Simulation summary

Crystal  Symmetry  Case  Functional  Result
Mn$_2$CoPtNi$_{12}$  I4/mmm, No. 139  -  DFT-PBEsol  density of states within about 0.4 eV of the Fermi energy 1.292 states/eV per atom; spin polarization around the Fermi energy -35.03 %; largest on-site spin moment 3.088 Bohr magnetons; ΔE$_{mix}$ vs. P4/mmm MnCoNi$_6$ and P4/mmm MnPtNi$_6$ 6.106 meV atom⁻¹
Pt$_4$SSe$_7$  -  substitutional iron impurity at the platinum site (site 1 of 3) in a sheet, 1/8 substitution  DFT-PBE  net spin magnetisation per cell 2 Bohr magnetons; largest on-site spin moment 1.845 Bohr magnetons